Computed values

[DFT-HSE06] Mg2Cd3Se2Te3 (010) (space group Imm2), 4.5 Å film: computed band gap = 2.8 eV
[HISS] TaWSe4 (space group Pmma), 2D form, 1 layer: DOS within ~0.2 eV of EF = 0.344 states/eV per atom
[rev-vdW-DF2] Co2HfSi2 (space group I4/mmm): DOS within ~0.4 eV of EF = 0.531 states/eV per atom
[DFT-PBEsol] Ti3RhCo2Ir6 (space group P2/m): bulk modulus K = 298 GPa